First-principles data

- Cu3As2O8 in No. 2: HSE06 hybrid DFT electronic part of the relative permittivity (εel) 3.58, real part of the refractive index 1.89, Δn 0.184, normal-incidence reflectivity from ε∞ 0.095, electronic part of the polarisability (αel) 17.0 Å³ per formula unit [measured: Cu3As2O8 (lammerite, P21/c): refractive index 1.9 (at 589 nm)]
- IrZnSrO5 in No. 15: HSE06 hybrid DFT electronic part of the relative permittivity (εel) 6.69, real part of the refractive index 2.59, Δn 0.307, normal-incidence reflectivity from ε∞ 0.196, electronic part of the polarisability (αel) 16.3 Å³ per formula unit
- YNaS2 in No. 166: r2SCAN meta-GGA electronic part of the relative permittivity (εel) 4.74, ionic dielectric constant 7.49, real part of the refractive index 2.18, Δn 0.256, normal-incidence reflectivity from ε∞ 0.137, electronic part of the polarisability (αel) 12.0 Å³ per formula unit
- ZrGeTeSe3 in No. 36: r2SCAN and r2SCAN+rVV10 electronic part of the relative permittivity (εel) 10.3, ionic dielectric constant 3.52, real part of the refractive index 3.21, Δn 0.610, normal-incidence reflectivity from ε∞ 0.276, electronic part of the polarisability (αel) 28.0 Å³ per formula unit
- CsGeTaS5 in P-1: r2SCAN and r2SCAN+rVV10 (remark: has imaginary modes) electronic part of the relative permittivity (εel) 6.40, real part of the refractive index 2.53, Δn 0.965, normal-incidence reflectivity from ε∞ 0.188, electronic part of the polarisability (αel) 31.8 Å³ per formula unit, max. polar LO freq. 436 cm-1
- TiZnN2 in No. 33: HSE06 hybrid DFT electronic part of the relative permittivity (εel) 6.60, real part of the refractive index 2.57, Δn 0.080, normal-incidence reflectivity from ε∞ 0.193, electronic part of the polarisability (αel) 7.44 Å³ per formula unit
- Zr6Ag7F31 in No. 148: HSE06 hybrid DFT electronic part of the relative permittivity (εel) 2.74, real part of the refractive index 1.66, Δn 0.008, normal-incidence reflectivity from ε∞ 0.061, electronic part of the polarisability (αel) 48.1 Å³ per formula unit
- SrFe2P4O14 in No. 2: r2SCAN+U and HSE06 electronic part of the relative permittivity (εel) 3.03, ionic dielectric constant 7.50, real part of the refractive index 1.74, Δn 0.056, normal-incidence reflectivity from ε∞ 0.073, electronic part of the polarisability (αel) 24.8 Å³ per formula unit